Computed values

compound & symmetry & system & functional & remark & result \\
\hline
clean TiN(100) surface & - & trichloro(propyl)silane adsorbed, 1.16 nm² periodic slab model & RPBE//r2SCAN+rVV10 & not checked against measurements & molecular adsorption energy (negative if bound) 0.11 eV \\
SiO$_{2}$ (amorphous, dried, strained and exposed Si, free OH: 1.4/nm²) & - & reacted HfCl4 (split into Cl3Hf (on O) and Cl (on Si)), coverage = 0.69/nm2 & r2SCAN on r2SCAN+rVV10 geometries & one small patch, and a learned potential made the glass; the surface is metastable, as it has a lower form; other products may be lower & shift of the vacuum level by the adsorbate (relative to the adsorbate-free surface) -0.02 eV \\
m-HfO$_{2}$ & - & complex of a substitutional fluorine impurity at the oxygen site and a vacant oxygen site (FO–VO), O sites with 4 Hf ligands, mean bond length 2.20 Å, and 3 Hf ligands, mean bond length 2.08 Å, net spin moment 1 μB when the charge is +2 and 0 μB when it is +1, metastable geometry at charge +2 & DD-r2SCAN & the pair isn't bound at some charges & mass-weighted displacement ΔQ between the charge states (+2/+1) 2.90 amu^½ Å; largest displacement of an atom between the charge states (+2/+1) 0.10 Å \\
amorphous InGaZnO$_{4}$ surface bearing 6.9 OH groups per nm² & - & reaction SiMe3(NMe2) → SiMe3* + NMe2* (SiMe3(NMe2) = (dimethylamino)trimethylsilane), 1.16 nm² supercell, gas pressure 10 Pa & transition-state theory on rev-vdW-DF2//r2SCAN+rVV10 & this method missed its lab check on sticking probabilities; a lower path may exist; one patch of a glass that a learned potential made; the slab has a lower form; with estimated vibrations & log10 of the rate constant of the reaction from the adsorbed state in s⁻¹ (250 °C) 3.1 \\
AlCl2F(a) → AlCl2(a) + F(a) on RhAl(110)-Al/Rh & - & - & rev-vdW-DF2 & this method missed its lab check & activation barrier from the adsorbed reactant 0.76 eV; energy of the transition state relative to the gas-phase reactant -1.29 eV \\
gas-phase dissociation Al(OAc)3⁻ (rearranged) → Al(OAc)2⁻ (rearranged) + OAc & - & - & ωB97M-V//ωB97X-D3(BJ) & not checked against measurements; the ion is at best metastable & dissociation energy at 0 K 4.29 eV \\
gas-phase reaction PbBr2 → PbBr + Br & - & - & a collision-limit estimate on r2SCAN-D4//PBE0-D3(BJ) & not checked against measurements; spin-orbit coupling is treated only roughly & log10 of an upper bound on the high-pressure rate constant in s⁻¹ (200 °C) -15.7; log10 of an upper bound on the high-pressure rate constant in s⁻¹ (300 °C) -10.2; log10 of an upper bound on the high-pressure rate constant in s⁻¹ (400 °C) -6.4 \\
4H-SiC & P63mc & N on C's site next to a vacancy of C, 4H polytype, charge 0, spin 1/2, on the hexagonal site of C and the quasi-cubic site of C, about Cs symmetry, nucleus: Si with 4 C at 1.88 to 1.91 Å, 3.11 Å from the atom with the most spin, mean of 2 alike & r2SCAN on HSE06 geometries & the isotropic part lacks core polarization & isotropic ²⁹Si hyperfine coupling a -10.7 MHz; axial ²⁹Si hyperfine coupling b (A∥ = a + 2b) -0.93 MHz \\
B4C & Cm & N on C's site, on the 2a site with 4 B neighbours at a mean 1.56 Å & r2SCAN & - & distance from the N atom to its nearest neighbour, B (charge -1) 1.41 Å; displacement of the N atom from the lattice site (charge -1) 0.63 Å \\
the reaction CHCHCHCHCHO* + O* → CHCCHCHCHO* + OH* on Mo(110) & - & - & harmonic transition-state theory on optB88-vdW//rev-vdW-DF2 & the same calculation in rev-vdW-DF2 missed its lab check on barriers & log10 of the forward rate constant in s⁻¹ (200 °C, per site at unit coverages) -3.5; log10 of the forward rate constant in s⁻¹ (300 °C, per site at unit coverages) -0.5; log10 of the forward rate constant in s⁻¹ (400 °C, per site at unit coverages) 1.6; log10 of the backward rate constant in s⁻¹ (300 °C, per site at unit coverages) 3.0 \\
additional copper atom in the amorphous Sc$_{2}$O$_{3}$ matrix & - & q = -1, E$_{F}$ = E$_{g}$/2 above the VBM, average of the lowest-energy sites of all cells & PBEsol on r2SCAN geometries & not checked against measurements; a learned potential made the glass & solution energy (against bulk Cu) 3.25 eV; solution energy (against a free Cu atom) -0.82 eV \\
amorphous Al2O3 with 7.2 OH per nm² & - & reaction Mo(CO)6 → Mo(CO)5* + CO at a full inhibitor layer of acetylacetone (enol) (bound by Hacac + OH* → C5H7O2* + H2O; 3.6 per nm²), 1.11 nm² cell, gas at 10 Pa & transition-state theory on r2SCAN+rVV10 & not checked against measurements; a surface atom is drawn up, over an unknown barrier; an unconfirmed saddle; one patch of a glass that a learned potential made; the slab has a lower form; with estimated vibrations & log10 of the prefactor of the reaction from the adsorbed state in s⁻¹ (250 °C) 12.9; log10 of the rate constant of the reaction from the adsorbed state in s⁻¹ (250 °C) -6.5 \\
interstitial H in amorphous In-Ga-Zn oxide (In:Ga:Zn = 3:1:1) & - & 168-atom sample no. 7 & r2SCAN + transition-state theory & a learned potential made the glass; the activation energy is too high, to judge by measurements & activation energy of the defect's diffusivity (charge +1, 100 to 400 °C) 1.21 eV; log10 of the diffusivity's Arrhenius prefactor in cm²/s (charge +1, 100 to 400 °C) -1.3 \\
cubic SZn & F$\bar{4}$3m & slip by 1/2[1$\bar{1}$0] on the (111) plane, on the shuffle plane & r2SCAN & - & slip vector length 3.812 Å \\
a free-standing (101) film of 8 cation layers cut from polar orthorhombic (Pca21) Hf0.5Zr0.5O2 & - & polar axis c, Hf and Zr in alternate planes, with 1 × (O replaced by N on the positive face and H⁺ added on the negative face) per 37 Å² cell & one-shot HSE06 on r2SCAN+rVV10 orbitals and geometries & not checked against measurements; sensitive to the arrangement of H; the k-mesh can miss a band edge & ionisation energy (polarization's positive face) 6.77 eV; ionisation energy (polarization's negative face) 6.39 eV; electron affinity (polarization's positive face) 1.69 eV; electron affinity (polarization's negative face) 1.31 eV; theoretical band gap (counting any surface states) 5.1 eV \\
Cp/CoSi(100) (Co/Si-terminated) & - & periodic surface cell of 1.56 square nanometres & optB88-vdW//rev-vdW-DF2 & not checked against measurements; lies above a mixture of thinner and denser layers in rev-vdW-DF2 & mean formation energy per adsorbate (3.2 per nm², against CH4(g) and H2(g)) 5.14 eV \\